Calculated properties

Crystal & Space group & Method & Electronic DOS in a window of about ±0.4 eV centered on the Fermi energy [states/eV per atom] \\
\hline
Mo$_{3}$TiV$_{2}$C$_{6}$ & P3m1, no. 156 & HSE06 & 0.413 \\